According to DFT-LDA, Nb2OC (Imm2, #44) has a calculated energy separation between the highest filled and lowest empty states of 0.000 eV.

According to GGA-PBE, a substitutional P impurity at the Ge site in ordered Ca2Si0.5Ge0.5 (P4/mmm, #123) (1 out of 4) (remark: doubtful: it includes the strain energy of another functional's geometry) has a substitutional energy of -0.76 eV.